First-principles data

When orthorhombic Ni4Ta2O9 in Pbcn is calculated with r2SCAN meta-GGA, the shear modulus is 78 GPa and the Young's modulus is 206 GPa. When trigonal Ti6ON2 in P-31m is calculated with r2SCAN+rVV10, the shear modulus is 103 GPa and the Young's modulus is 264 GPa. We ran r2SCAN+rVV10 on CaHf(BO3)2 in R-3 and found that its shear modulus is 63 GPa and its Young's modulus is 162 GPa. We ran r2SCAN meta-GGA on Sc5GeS4 in I4/m and found that its shear modulus is 63 GPa and its Young's modulus is 156 GPa.